Relaxed structures from a DFT study of F on N's site next to In on Ga's site in GaN (P63mc)

They can include metastable forms, forms that only their symmetry keeps from distorting, and reference structures, such as a clean host or a free molecule. Many lattices were held, and may come from another functional. Learned potentials proposed many of the starting structures, and made any amorphous part.

A supercell with the defect (1 F, 77 Ga, 1 In and 77 N atoms, charge +1, net moment 1 μB), relaxed in HSE06:
156
Lattice="11.1438 -2.7574 5.1846 -1.592 -8.2721 10.3692 6.3679 -5.5148 -10.3692" pbc="T T T"
N 7.961 -6.433 -8.409
Ga 6.367 -7.352 -7.779
N 6.367 -7.352 -5.825
N 9.56 -7.359 -5.827
N 12.737 -7.353 -5.821
N 4.773 -4.598 -5.836
Ga 6.374 -9.191 -5.194
Ga 7.964 -6.456 -5.218
Ga 4.77 -6.434 -5.199
Ga 11.149 -6.431 -5.195
N 6.341 -3.661 -3.266
N 6.368 -9.2 -3.245
N 9.552 -9.203 -3.243
N 12.732 -9.19 -3.224
N 15.919 -9.194 -3.225
N 4.764 -6.429 -3.248
N 7.961 -6.447 -3.227
N 11.154 -6.429 -3.245
N 3.182 -3.672 -3.231
Ga 7.961 -4.574 -2.907
Ga 4.775 -10.11 -2.59
Ga 7.959 -10.11 -2.594
Ga 11.145 -10.115 -2.589
Ga 14.324 -10.114 -2.594
Ga 6.335 -7.37 -2.616
Ga 9.585 -7.373 -2.614
Ga 12.743 -7.353 -2.592
Ga 15.915 -7.355 -2.602
Ga 4.764 -4.601 -2.613
F 7.952 -4.002 -0.931
N 6.251 -7.42 -0.688
N 9.671 -7.427 -0.687
N 4.765 -4.599 -0.651
N 6.366 -12.868 -0.635
N 4.759 -10.132 -0.639
N 7.957 -10.105 -0.638
N 11.162 -10.132 -0.639
N 14.329 -10.113 -0.643
N 3.156 -7.353 -0.643
N 12.762 -7.352 -0.64
N 11.157 -4.6 -0.649
N 3.178 -1.835 -0.636
Ga 4.771 -11.958 0.006
Ga 11.153 -11.957 -0.002
Ga 7.951 -11.939 0.002
Ga 14.33 -11.945 -0.002
Ga 6.346 -9.219 -0.002
Ga 9.574 -9.225 0
Ga 12.74 -9.194 -0.004
Ga 4.741 -6.451 0.003
Ga 11.176 -6.451 0.005
In 7.963 -6.386 0.011
Ga 14.336 -6.433 -0.002
Ga 3.15 -3.673 -0.002
Ga 1.586 -0.914 0.006
Ga 6.178 -3.557 0.069
N 3.183 -9.188 1.949
N 12.732 -9.191 1.95
N 3.189 -3.679 1.949
N 9.551 -14.704 1.953
N 4.776 -11.951 1.961
N 11.148 -11.951 1.95
N 7.958 -11.944 1.959
N 14.33 -11.948 1.952
N 6.363 -9.19 1.952
N 9.555 -9.193 1.954
N 1.589 -6.433 1.953
N 4.774 -6.437 1.956
N 11.142 -6.435 1.957
N 6.368 -3.67 1.962
N 9.551 -3.671 1.967
N 7.958 -6.453 2.134
Ga 6.369 -12.866 2.593
Ga 9.556 -12.862 2.583
Ga 12.738 -12.862 2.592
Ga 4.772 -10.107 2.583
Ga 7.959 -10.1 2.586
Ga 11.145 -10.114 2.591
Ga 14.319 -10.111 2.588
Ga 3.177 -7.354 2.593
Ga 6.343 -7.371 2.638
Ga 9.573 -7.371 2.637
Ga 12.736 -7.357 2.589
Ga 1.592 -4.598 2.592
Ga 4.765 -4.61 2.607
Ga 7.959 -4.596 2.628
Ga 11.155 -4.608 2.611
Ga 3.186 -1.84 2.588
Ga 6.369 -1.817 2.609
N 9.564 -12.869 4.533
N 12.735 -12.871 4.544
N 1.603 -10.111 4.542
N 4.775 -10.099 4.538
N 7.96 -10.096 4.54
N 11.136 -10.113 4.545
N 12.727 -7.355 4.543
N 3.182 -7.349 4.546
N 1.595 -4.596 4.541
N 4.781 -4.599 4.549
N 14.324 -15.63 4.555
N 6.372 -12.865 4.566
N 6.353 -7.362 4.582
N 9.563 -7.358 4.58
N 7.957 -4.584 4.568
N 11.141 -4.596 4.555
Ga 4.751 -11.932 5.135
Ga 7.991 -11.93 5.136
Ga 12.735 -14.704 5.187
Ga 11.151 -11.948 5.18
Ga 14.323 -11.95 5.179
Ga 3.187 -9.183 5.183
Ga 6.366 -9.197 5.196
Ga 9.555 -9.194 5.195
Ga 12.72 -9.194 5.185
Ga 1.596 -6.43 5.187
Ga 4.77 -6.436 5.2
Ga 7.957 -6.436 5.181
Ga 11.144 -6.433 5.199
Ga 3.187 -3.686 5.179
Ga 6.365 -3.673 5.197
Ga 9.55 -3.677 5.197
N 12.736 -14.704 7.136
N 7.987 -11.934 7.105
N 11.148 -11.946 7.137
N 3.179 -9.187 7.139
N 9.554 -9.192 7.147
N 1.588 -6.434 7.139
N 4.773 -6.438 7.148
N 7.958 -6.436 7.138
N 11.149 -6.431 7.146
N 6.367 -9.202 7.153
Ga 9.566 -12.872 7.757
Ga 12.741 -12.867 7.771
Ga 1.59 -10.108 7.777
Ga 4.766 -10.098 7.774
Ga 7.967 -10.101 7.778
Ga 11.147 -10.109 7.779
Ga 0 -7.351 7.781
Ga 6.369 -7.353 7.776
Ga 3.179 -7.346 7.779
Ga 9.552 -7.348 7.771
N 4.748 -10.071 9.736
N 7.987 -10.079 9.738
N 11.148 -10.108 9.734
N 6.375 -7.361 9.73
N 3.176 -7.334 9.732
N 9.557 -7.337 9.725
Ga 11.178 -11.943 10.369
Ga 8.147 -11.837 10.442
Ga 3.154 -9.151 10.372
Ga 6.37 -9.183 10.377
Ga 9.58 -9.153 10.374
N 11.139 -11.949 12.322
N 6.369 -9.192 12.326
N 9.552 -9.192 12.324
Ga 7.961 -10.09 12.982
